Computed values

r²SCAN run on Ir15Fe4Mo (P4/mmm) finished: Fe–Ir nearest-neighbor distance = 2.66 Å, distance between nearest iridium atoms = 2.69 Å, Mo–Ir nearest-neighbor distance = 2.70 Å
r2SCAN shifted to the HSE06 gap run on Bi2(SeO3)2(SeO4) (C2/c) finished: direct-transition absorption onset at α = 1 × 10⁴ cm⁻¹ = 5.12 eV, calculated E_onset − Eg = 0.13 eV, direct-transition absorption onset at α = 10 × 10⁴ cm⁻¹ = 5.48 eV, direct optical absorption coefficient α at λ = 589 nm = 0.00 per μm, ideal PCE at 0.5 μm absorber thickness (direct transitions only) = 0.0 %
r2SCAN+rVV10 run on Cd3AsCl3 (Pnma) finished: Bader volume averaged over Cd sites = 21.2 Å³, Bader volume averaged over As sites = 29.9 Å³, Bader volume averaged over Cl sites = 30.5 Å³
r²SCAN run on Os4Zr11 (Fm-3m) finished: average Zr Bader charge = 1.10 e, average Os Bader charge = -3.01 e